DFT (PBEsol) run on monoclinic TaTiZr₂Si₈ (P2, no. 3), +3.38% [100]/[010] shear strain finished: density of electronic states g(E) within roughly 0.4 eV on either side of the Fermi level = 0.262 states/eV per atom, strain energy per atom = 4.831 meV per atom, τ = 3.040 GPa
DFT (PBE) run on monoclinic GeSi₂O₆ (C2, no. 5), +1.5% biaxial strain in (010), no Poisson relaxation finished: computed bandgap energy = 4.33 eV
DFT (PBEsol) run on CoPt2NiSi4 (Pm), +4.5% shear strain between [001] and [010] finished: mean nearest-neighbour (NN) spacing = 2.300 Å, minimum distance from Pt to its nearest neighbors = 2.368 Å, longest Pt bond length in the first coordination shell = 2.873 Å
r2SCAN+rVV10 run on tetragonal Ti₂HfBa₃O₉ (P4mm, no. 99), under uniaxial strain of -1% in the [001] direction (remark: doubtful) finished: volume = 13.2 Å3/atom